Calculated properties

- GaTh4Se3 (space group Pm-3m): r²SCAN+rVV10 orbital-resolved DOS at EF for Ga 4s (eV⁻¹ per Ga atom) 0.015, orbital-resolved DOS at EF for Ga 4p (eV⁻¹ per Ga atom) 0.49, orbital-resolved DOS at EF for Th 6d (eV⁻¹ per Th atom) 0.76, orbital-resolved DOS at EF for Th 5f (eV⁻¹ per Th atom) 0.51, orbital-resolved DOS at EF for Se 4p (eV⁻¹ per Se atom) 0.053
- AlGaAuCa (space group Cmc21, no. 36): r2SCAN meta-GGA width of the hyperbolic region 0.00 eV, average interband ε₂ between 800 and 2500 nm 25
- Co4YBaP4 (space group P4/mmm, no. 123): r²SCAN with spin–orbit coupling MAE/V -0.51 MJ/m³, MCA energy -0.13 meV per magnetic atom, spin magnetisation 0.23 T
- CeNa2KCl8 (space group P2/m, no. 10): r²SCAN+rVV10 ΔEf -2.0 eV per atom